| crystal | symmetry | system | method | calculated band gap [eV] | measured |
|---|---|---|---|---|---|
| PtNi2Ge4 | R-3m | - | PBEsol | 0.00 | - |
| NaLiSnF<sub>6</sub> | P312 | - | QSGW | 11.88 | - |
| LaHS<sub>2</sub> | P2<sub>1</sub>/m | - | HSE12s | 3.37 | - |
| Ca<sub>6</sub>Ge<sub>2</sub>O | Fm-3m | - | r2SCANh | 0.97 | - |
| Cd2SiTe4 | I-42m | - | PBEsol+SOC | 1.19 | - |
| ThCr2Si2-type SrCo<sub>2</sub>Si<sub>2</sub> | - | +1% (001) biaxial strain, out-of-plane dimension fixed | HSE06 | 0.00 | - |
| ordered Ga<sub>0.25</sub>Al<sub>0.75</sub>As<sub>0.75</sub>Sb<sub>0.25</sub> | Cm | - | TPSSh | 1.48 | - |
| BaCaBiSbO6 | R3 | - | PBEsol+D3(BJ) | 2.21 | - |
| Cs2AgI | R3m | - | HSE06 | 1.93 | - |
| Ga<sub>2</sub>SiSe | I-42d | - | PBEsol+D3 | 1.05 | - |
| ScGaCO | R-3m | - | mBJ | 1.16 | - |
| Heusler HfPd<sub>2</sub>Sn | Fm-3m | +1.6% (001) biaxial strain, out-of-plane dimension fixed | LDA | 0.00 | - |
| SnHgBe<sub>2</sub>Te<sub>4</sub> | P3m1 | - | HSE06 | 0.00 | - |
| Cd<sub>4</sub>Bi<sub>6</sub>O<sub>13</sub> | Amm2 | - | HISS | 3.17 | - |
| L10 AuCu | P4/mmm | -2.4% strain along the [001] axis, no transverse cell relaxation | HSE06 | 0.00 | - |
| ordered BaSe<sub>0.8</sub>Te<sub>0.2</sub> | Immm | - | evGW@r2SCAN | 3.29 | - |
| MnSiO<sub>3</sub> | R-3 | biaxial ε<sub>∥</sub> = +0.8%, (0001) plane | HSE06 | 5.21 | - |
| RbLi2SbBr6 | R-3 | -0.8% biaxial strain in the (0001) plane | DSH | 4.97 | - |
| Ca4Bi2O | I4/mmm | +4.5% shear strain between [100] and [001] | r2SCAN | 1.08 | - |
| AgInSnSe<sub>4</sub> | I-4 | - | M06-HF | 6.53 | AgInSnSe4 (tetragonal): band gap = 0.94 eV |
| GeSi<sub>2</sub> | P-3m1 | biaxial ε<sub>∥</sub> = +0.5%, (0001) plane | r2SCAN | 0.74 | - |
| Nb<sub>5</sub>WSn<sub>2</sub> | P-4m2 | - | r2SCAN+SOC | 0.00 | - |
| wolframite-type ScTaO<sub>4</sub> | P2/c | +2% uniaxial deformation along [100] | HSE06 | 5.75 | - |
| MgZrCu<sub>4</sub> | F-43m | - | WC | 0.00 | - |
| HgIn<sub>2</sub>PbBr<sub>4</sub> | C2/m | - | HISS+SOC | 1.56 | - |
| Sn<sub>3</sub>CdZn<sub>2</sub>O<sub>6</sub> | P3m1 | - | PBEsol+D3 | 0.00 | - |
| Sc3As2S | Immm | -2% biaxial strain in the (100) plane | HSE06 | 0.00 | - |
| ordered Cd<sub>0.25</sub>Zn<sub>0.75</sub>WO<sub>4</sub> | P2 | - | HISS | 5.14 | - |
| NaLaSe<sub>2</sub> | P-3m1 | - | PBEsol | 2.06 | - |
| ordered In<sub>0.75</sub>Al<sub>0.25</sub>N | P-43m | - | r2SCAN+rVV10 | 0.82 | - |
| SrYAu<sub>2</sub>Zn<sub>2</sub> | P-3m1 | - | HSE06 | 0.00 | - |
| ZnAlAsS | R3m | biaxial ε<sub>∥</sub> = -2.4%, (0001) plane | HSE06 | 2.26 | - |